{"compound": "ordered LaPt₂Ge₀.₅Si₁.₅", "space_group": "No. 115", "system": "neutral antisite platinum on the silicon sublattice (Pt(Si)) (5-fold site), 30-atom cell, from the pure elements", "method": "optB88-vdW", "remark": "doubtful: it includes the strain energy of another functional's geometry", "defect formation energy [eV]": 1.11}
{"compound": "barium iron tantalate", "space_group": "No. 225", "system": "neutral antisite iron on the tantalum sublattice (Fe(Ta)), 40-atom cell, from the pure elements", "method": "HSE06", "remark": "not the ground state; doubtful: it includes the strain energy of another functional's geometry", "defect formation energy [eV]": 8.42}
{"compound": "ordered Cs₀.₅K₁.₅AuSb", "space_group": "No. 6", "system": "neutral gold monovacancy (V(Au)), 32-atom cell, from the pure elements", "method": "PBEsol+D3", "remark": "doubtful: it includes the strain energy of another functional's geometry", "defect formation energy [eV]": 0.88}
{"compound": "GeN₂OSi", "space_group": "No. 25", "system": "neutral antisite silicon on the germanium sublattice (Si(Ge)), 40-atom cell, from the pure elements", "method": "r2SCAN", "remark": "doubtful: the cell isn't fully relaxed", "defect formation energy [eV]": -2.94}
{"compound": "TaMo3S4Te4", "space_group": "Pm", "system": "neutral Mo-on-Te antisite (site 2 of 4), 24-atom cell, from the pure elements", "method": "HSE06", "remark": "doubtful: it includes the strain energy of another functional's geometry", "defect formation energy [eV]": 3.57}
{"compound": "SrCu3O4", "space_group": "Cmmm", "system": "neutral Sr-on-Cu antisite (site 2 of 2), 32-atom cell, from the pure elements", "method": "PBEsol", "remark": "doubtful", "defect formation energy [eV]": -3.80}
{"compound": "Mg2Rh4SnGe", "space_group": "P4/mmm", "system": "neutral C interstitial, 32-atom cell, from the pure elements", "method": "PBEsol", "defect formation energy [eV]": 2.92}
{"compound": "ordered ZnS₀.₅Se₀.₂₅Te₀.₂₅", "space_group": "No. 25", "system": "neutral sulfur monovacancy (V(S)), 32-atom cell, from the pure elements", "method": "HSE06", "remark": "doubtful: it includes the strain energy of another functional's geometry", "defect formation energy [eV]": 3.79}
{"compound": "chromium nitride Cr₃N", "space_group": "No. 149", "system": "neutral chromium monovacancy (V(Cr)), 24-atom cell, N-rich", "method": "r2SCAN+rVV10", "remark": "doubtful: it includes the strain energy of another functional's geometry", "defect formation energy [eV]": 1.25}
{"compound": "IrRh₄Al₅ intermetallic", "space_group": "No. 123", "system": "neutral aluminum monovacancy (V(Al)) (site 3 of 3), 40-atom cell, from the pure elements", "method": "PBEsol", "defect formation energy [eV]": 2.46}
{"compound": "barium lanthanum silver sulfide BaLaAgS₃", "space_group": "No. 11", "system": "neutral antisite sulfur on the silver sublattice (S(Ag)), 24-atom cell, from the pure elements", "method": "MS0", "remark": "doubtful: it includes the strain energy of another functional's geometry", "defect formation energy [eV]": 1.10}
{"compound": "As₃GeIr₄La₂", "space_group": "No. 115", "system": "neutral lanthanum monovacancy (V(La)), 30-atom cell, from the pure elements", "method": "PET-OMat-S (machine-learned potential)", "defect formation energy [eV]": 4.17}
{"compound": "AlGa₅N₃P₃", "space_group": "No. 8", "system": "neutral gallium monovacancy (V(Ga)) (next to 3 N and 1 P), 36-atom cell, from the pure elements", "method": "PET-OMAD-S (machine-learned potential)", "defect formation energy [eV]": 4.14}
{"compound": "Ti₁₂PtIn₃ intermetallic", "space_group": "No. 123", "system": "neutral titanium monovacancy (V(Ti)) (site 4 of 5), 32-atom cell, from the pure elements", "method": "HSE06", "remark": "doubtful: it includes the strain energy of another functional's geometry", "defect formation energy [eV]": 1.54}
{"compound": "As₂BiSeY₄", "space_group": "No. 10", "system": "neutral antisite yttrium on the bismuth sublattice (Y(Bi)), 32-atom cell, from the pure elements", "method": "r2SCAN", "defect formation energy [eV]": 6.42}
{"compound": "IrPt₂Zn intermetallic", "space_group": "No. 65", "system": "neutral antisite zinc on the platinum sublattice (Zn(Pt)), 32-atom cell, from the pure elements", "method": "r2SCAN", "defect formation energy [eV]": -0.01}
{"compound": "Mg₂Sc₂Cu intermetallic", "space_group": "No. 139", "system": "neutral native magnesium interstitial (Mgᵢ), 25-atom cell, from the pure elements", "method": "r2SCAN+rVV10", "defect formation energy [eV]": 2.19}
{"compound": "lithium strontium phosphide LiSrP", "space_group": "No. 194", "system": "neutral native phosphorus interstitial (Pᵢ), 24-atom cell, from the pure elements", "method": "LDA", "remark": "doubtful: it includes the strain energy of another functional's geometry", "defect formation energy [eV]": 0.93}
{"compound": "Br₄OTlW", "space_group": "No. 12", "system": "neutral bromine monovacancy (V(Br)) (site 1 of 2), 28-atom cell, from the pure elements", "method": "HSE06", "remark": "doubtful: it includes the strain energy of another functional's geometry", "defect formation energy [eV]": 1.95}
{"compound": "ordered In₀.₂Ga₀.₈P₀.₄As₀.₆", "space_group": "No. 119", "system": "neutral lithium interstitial (Liᵢ), 50-atom cell, from the pure elements", "method": "r2SCAN+D4+SOC", "remark": "doubtful: it includes the strain energy of another functional's geometry", "defect formation energy [eV]": 0.21}
{"compound": "SrHfIr₂Al intermetallic", "space_group": "No. 119", "system": "neutral strontium monovacancy (V(Sr)), 25-atom cell, from the pure elements", "method": "HSE06", "remark": "doubtful: it includes the strain energy of another functional's geometry", "defect formation energy [eV]": 3.26}
{"compound": "Al2PAs", "space_group": "P3m1", "system": "neutral As interstitial, 64-atom cell, from the pure elements", "method": "PBEsol", "defect formation energy [eV]": 2.99}
{"compound": "potassium indium phosphide KInP", "space_group": "No. 12", "system": "neutral phosphorus monovacancy (V(P)), 36-atom cell, from the pure elements", "method": "r2SCAN+D4", "remark": "doubtful: it includes the strain energy of another functional's geometry", "defect formation energy [eV]": 2.17}
{"compound": "lanthanum silver oxide La₄Ag₂O", "space_group": "No. 139", "system": "neutral lanthanum monovacancy (V(La)) (next to 1 Ag and 1 O), 35-atom cell, from the pure elements", "method": "PBEsol", "defect formation energy [eV]": 1.89}